Simulation summary

Crystal; Method; Remark; Result
HF* dissociation to F* and H* on the Ru(0001) surface; harmonic transition-state theory on r2SCAN+rVV10//rev-vdW-DF2; the same calculation in rev-vdW-DF2 missed its lab check on barriers; "log₁₀ of the forward rate constant kf (s⁻¹) at 200 °C 9.6; log₁₀ of the forward rate constant kf (s⁻¹) at 300 °C 10.0; log₁₀ of the forward rate constant kf (s⁻¹) at 400 °C 10.3; log10 of the backward rate constant in site⁻¹ s⁻¹ at 300 °C and unit coverages 2.4; log10 of the reactive sticking coefficient at 300 °C -1.2"
CCHCHCCCHO* → CCHCHCCCO* + H* on Rh(211); harmonic transition-state theory on r2SCAN+rVV10//rev-vdW-DF2; "the same calculation in rev-vdW-DF2 missed its lab check on barriers; the slab's lower magnetic state isn't used"; "log₁₀ of the forward rate constant kf (s⁻¹) at 200 °C 8.2; log₁₀ of the forward rate constant kf (s⁻¹) at 300 °C 9.0; log₁₀ of the forward rate constant kf (s⁻¹) at 400 °C 9.6; log10 of the backward rate constant in site⁻¹ s⁻¹ at 300 °C and unit coverages 7.1"
SiH2Cl2* → SiH2Cl* + Cl* on Mo(111); harmonic transition-state theory on optB88-vdW//rev-vdW-DF2; "the same calculation in rev-vdW-DF2 missed its lab check on barriers; it probably has a faster way to split"; "log₁₀ of the forward rate constant kf (s⁻¹) at 200 °C 11.9; log₁₀ of the forward rate constant kf (s⁻¹) at 300 °C 12.1; log₁₀ of the forward rate constant kf (s⁻¹) at 400 °C 12.2; log10 of the backward rate constant in site⁻¹ s⁻¹ at 300 °C and unit coverages -5.9; log10 of the reactive sticking coefficient at 300 °C 0.0"
the reaction CH2F2* → CHF2* + H* on Ir(211); harmonic transition-state theory on r2SCAN+rVV10//rev-vdW-DF2; the same calculation in rev-vdW-DF2 missed its lab check on barriers; "log₁₀ of the forward rate constant kf (s⁻¹) at 200 °C 10.0; log₁₀ of the forward rate constant kf (s⁻¹) at 300 °C 10.3; log₁₀ of the forward rate constant kf (s⁻¹) at 400 °C 10.5; log10 of the backward rate constant in site⁻¹ s⁻¹ at 300 °C and unit coverages 0.9; log10 of the reactive sticking coefficient at 300 °C -1.3"